DFT results

With non-spin-polarized r2SCAN+rVV10//rev-vdW-DF2 in VASP, we obtain for the reaction Si3H8* + Br* → SiH3SiH2SiH2* + HBr* on hexagonal MoSi2(10-11) (remark: the same calculation in rev-vdW-DF2 missed its lab check; these minima needn't be the lowest) a forward reaction barrier relative to the local minimum directly before the TS of 1.661 eV and a barrier of the reverse reaction from the nearest minimum on the product side of the transition state of 0.976 eV.